DFT results

Q: What does vdW-DF-cx give for CdZnSe₂ in R3m, rhombohedral ((0001) biaxial strain, ε∥ = +2%, ε⊥ = 0)?
A: The energy relative to the unstrained cell is 8.270 meV/atom and the mean in-plane stress, positive in tension is 2.443 GPa.

Task: estimate the PET-OMat-S+D3(BJ) (machine-learned potential) result for double perovskite Ba2ScNbO6 in Fm-3m (-0.8% biaxial strain in the (001) plane).
Answer: energy relative to the unstrained cell 1.810 meV/atom and mean in-plane stress, positive in tension -2.595 GPa

Q: What does TPSS give for Ge3Si in P-4m2 (+1.5% shear strain between [100] and [001])?
A: The energy relative to the unstrained cell is 0.997 meV/atom and the shear stress is 0.940 GPa.

Q: What does GGA-PBEsol give for Sn₂GeSi in Pmm2, orthorhombic (-1.5% (001) biaxial strain)?
A: The energy relative to the unstrained cell is 4.000 meV/atom and the mean in-plane stress, positive in tension is -1.466 GPa.